Calculations on the reaction O-H* + MoCl5 → O-MoCl4* + HCl at a full inhibitor layer of ethanol (bound by EtOH + OH* → C2H5O* + H2O; 5.9 per nm²), less one molecule per cell, on amorphous HfO2 with 6.7 OH/nm² (1.19 nm² surface unit cell) with HSE06-D3(BJ)//r²SCAN+rVV10 (remark: not checked against measurements; from a constrained structure, not a true saddle; its electronic state is in doubt; one patch of a glass that a learned potential made) yield a surface reaction barrier starting from the adsorbed state of 0.19 eV.
Calculations on one NH3 molecule in low-density amorphous SiO2 network (bottleneck of one cell, ring = 9 Si + 9 O, d(bottleneck center–nearest atom) = 2.58 Å in the unperturbed host, guest–host d_min = 2.24 Å for H···O) with r²SCAN+rVV10 (remark: not checked against measurements; the glass is a bond-switching model) yield a permeation barrier (highest point on the lowest-barrier path through the glass, relative to the free gas) of -0.17 eV, a diffusion barrier (highest point on the lowest-barrier path through the glass, relative to the lowest-energy site) of 0.65 eV and a ZPVE contribution to the permeation energy barrier of 0.07 eV.
Calculations on the decomposition of adsorbed RuF to Ru and F adatoms on Ru(0001) precovered with 11.8 × 10¹⁴ O atoms/cm² (1.02 nm² surface supercell) with harmonic transition-state theory on r²SCAN+rVV10//rev-vdW-DF2 (remark: the same calculation in rev-vdW-DF2 missed its lab check on clean surfaces' barriers) yield a log10 of the forward rate constant in s⁻¹ at 200 °C of 0.2, a log10 of the forward rate constant in s⁻¹ at 300 °C of 2.3 and a log10 of the forward rate constant in s⁻¹ at 400 °C of 3.7.
Calculations on tetragonal P42/nmc HfO2 with V substituting 6.25% of the cation sites and N substituting 3.12% of the anion sites (relaxed lattice parameters and positions (zero stress), one Hf30V2O62N2 SQS, no configurational averaging) with HSE06 on r²SCAN+rVV10 geometries (remark: not checked against measurements) yield a shift of the highest occupied level from its position in the polar Pca2_1 phase, using anion alignment of 0.01 eV and a conduction band minimum relative to that of the polar Pca21 phase (aligned at the anions) of 0.42 eV.
With r2SCAN meta-GGA, we obtain for polar orthorhombic (Pca21) ZrO2 with Bi on 12.5% of the cation sites and compensating vacancies on 3.12% of the O sites (stress-free, one quasi-random Zr28Bi4O62 cell) (remark: not checked against measurements) an average ion-clamped dielectric constant ε∞ of 5.17.
With transition-state theory with Eckart tunneling on PW6B95-D3(BJ)//ωB97X-D3(BJ) (ωB97X-V for some structures), we obtain for the gas-phase reaction MoOF4 + SiH3N(CH3)2 → MoO(N(CH3)2)F3 + SiH3F (remark: not checked against measurements; overstated, as the saddle lies below the reactants) a log10 k_HPL at 100 °C (k in cm³/molecule/s) of -13.2, a log10 k_HPL at 200 °C (k in cm³/molecule/s) of -13.8, a log10 k_HPL at 300 °C (k in cm³/molecule/s) of -14.1 and a log10 k_HPL at 400 °C (k in cm³/molecule/s) of -14.3.
Calculations on an extra Li atom in amorphous silicon oxycarbide with 9% C and no H (Fermi level at mid-gap) with r2SCAN meta-GGA (remark: not checked against measurements; the glass is a bond-switching model) yield a most stable charge state of 1 e.
With r2SCAN meta-GGA, we obtain for interstitial oxygen in amorphous InGaZnO4 (charge -2, as an oxide ion, with O bonded to Ga at 1.88 Å, Ga at 1.88 Å, In at 2.07 Å) (remark: a learned potential made the glass) a highest local vibrational mode frequency of the defect (harmonic, frozen host) of 657 1/cm and a net Bader charge of that oxygen atom of -1.31 e.
With transition-state theory on r²SCAN+rVV10, we obtain for the reaction [C4H9O3P]H* + HfCl4 → [C4H9O3P]HfCl3* + HCl at a full inhibitor layer of butylphosphonic acid (bound by BuPO3H2 + OH* → PC4H10O3* + H2O; 5.4 per nm²) on amorphous Al2O3 with 7.2 OH/nm² (1.11 nm² periodic slab, gas held at 10 Pa) (remark: not checked against measurements; a product has no bond to the surface, and might desorb; from a constrained structure, not a true saddle; one patch of a glass that a learned potential made; other bonds change too; the reference layer relaxed to a lower form; the slab has a lower form; the top may be a constrained point on the way into the layer; with estimated vibrations) a log10 of the site-normalized net reaction rate in s⁻¹ at 150 °C, with competing channels neglected of -5.9, a log10 of the site-normalized net reaction rate in s⁻¹ at 250 °C, with competing channels neglected of -4.8 and a log10 of the site-normalized net reaction rate in s⁻¹ at 350 °C, with competing channels neglected of -4.0.
Calculations on the reaction [C4H9O3P]H* + Mo(NtBu)2(NMe2)2 → [C4H9O3P]Mo(NtBu)2(NMe2)* + HNMe2 (Mo(NtBu)2(NMe2)2 = bis(tert-butylimido)bis(dimethylamido)molybdenum) at a full inhibitor layer of butylphosphonic acid (bound by BuPO3H2 → PC4H10O3* + ½ H2; 5.6 per nm²), less one molecule per cell, on clean TiN(100) surface (1.78 nm² periodic slab, gas held at 10 Pa) with transition-state theory on r²SCAN+rVV10 (remark: not checked against measurements; from a constrained structure, not a true saddle; the final products' energy is unknown; with estimated vibrations) yield a log10 of the site-normalized net reaction rate in s⁻¹ at 150 °C, with competing channels neglected of -49.9, a log10 of the site-normalized net reaction rate in s⁻¹ at 250 °C, with competing channels neglected of -41.7 and a log10 of the site-normalized net reaction rate in s⁻¹ at 350 °C, with competing channels neglected of -36.2.
With rev-vdW-DF2, we obtain for the dissociation of adsorbed CH3OH into adsorbed CH2OH and H on Mo(110) with 2.3 preadsorbed Cp ligands per nm² (1.75 nm² surface supercell) (remark: this method missed its lab check on clean surfaces' barriers; any barrier to entering the layer is left out) a transition-state energy referenced to the vapor-phase reactant of 0.00 eV.
Calculations on a substitutional N impurity at the O site (N_O) in beta-gallium sesquioxide [C2/m, no. 12] (most stable geometry for each charge state) with DD-r²SCAN (remark: not checked against measurements) yield a lowest principal elastic dipole moment at charge +1 and EF = Ev (positive sign: defect expands the lattice) of -6.8 eV, a middle eigenvalue of the elastic dipole tensor, charge state +1, EF at the valence band maximum (positive for lattice expansion) of 5.2 eV and an elastic dipole tensor, max. principal value (q = +1, EF at VBM, > 0 for expansion) of 10.6 eV.